DFT results

In4NP3 [R3m, rhombohedral], (0001) plane strained biaxially by +1%; DFT-r2SCAN; cell volume per atom: 23.4 Å³/atom
WPt [Pmma, orthorhombic]; DFT-HSE06; cell volume per atom: 15.1 Å³/atom